Simulation summary

Be2GaGeSiN5 [P21], (10-3) surface
functional: DFT (r2SCAN)
surface energy per unit area: 2.04 J/m2